{"compound": "monoclinic C₄HN₅", "space_group": "P2₁/c", "method": "r2SCAN+rVV10", "density of states effective mass for electrons [mₑ]": 3.7, "electron effective density of states (Nc) at 300 K [per cm³]": 1.8e+20, "E_CB2 − E_CB1 [eV]": 0.02, "hole effective mass mh* [mₑ]": 6.3, "hole density-of-states effective mass [mₑ]": 6.5, "valence band effective density of states Nv at 300 K [per cm³]": 4.1e+20}
{"compound": "NH4Al(BH4)4", "space_group": "Fddd", "method": "r2SCAN+rVV10", "density of states effective mass for electrons [mₑ]": 2.2, "electron effective density of states (Nc) at 300 K [per cm³]": 8.4e+19, "E_CB2 − E_CB1 [eV]": 0.00, "hole effective mass mh* [mₑ]": 4.1, "hole density-of-states effective mass [mₑ]": 5.2, "valence band effective density of states Nv at 300 K [per cm³]": 3e+20}